First-principles data

Crystal & Space group & Case & Method & Result \\
\hline
Nb$_{12}$PtSn$_3$ & Pmmm & - & r2SCAN & lattice constant a 5.235 angstrom; b-axis lattice constant 5.274 angstrom; c lattice constant 10.59 angstrom \\
Mo$_4$S$_4$Se$_3$Te & P1 & I on the S site (site 1 of 4), 1 in 8 & r2SCAN+D3(BJ) & lattice constant a 3.291 angstrom; b-axis lattice constant 5.693 angstrom; c lattice constant 13.67 angstrom; average distance from the dopant site to its 3 nearest neighbors 2.780 angstrom; relative change in volume per atom 3.632 % \\